DFT results

PBEsol predicts that KRuO4 (potassium perruthenate) (I41/a) (ε_biax = +4.5% in the (110) plane) has a computed VBM–CBM gap of 0.00 eV. r2SCAN+rVV10 gives Ga3B3N5As (P3m1) a computed VBM–CBM gap of 0.00 eV. PBE+D3(BJ) gives InGaSeTe (P3m1) ([0001], [11-20] shear strain component = +2.25%) (remark: doubtful: the gap is so narrow that the bands may be crossed or inverted) a computed VBM–CBM gap of 0.05 eV. PBE predicts that K2AgF4 (potassium tetrafluoroargentate(II)) (I4/mmm) (ε_biax = +1.5% in the (110) plane) has a computed VBM–CBM gap of 0.00 eV. HSE06 gives TiSiO4 (titanium orthosilicate) (Cmmm) (uniaxially strained by +0.8% along [100]) a computed VBM–CBM gap of 2.65 eV. r2SCAN gives Re2O4Cl5 (P1) (ε_biax = +0.75% in the (001) plane) a computed VBM–CBM gap of 1.15 eV. GLLB-SC predicts that Ba2SrTi3O9 (P4/mmm) (uniaxially strained by -1.5% along [100]) has a computed VBM–CBM gap of 3.76 eV. HSE06@PBE predicts that Na2LiF3 (P-3m1) (ε_biax = +1% in the (0001) plane) has a computed VBM–CBM gap of 8.66 eV.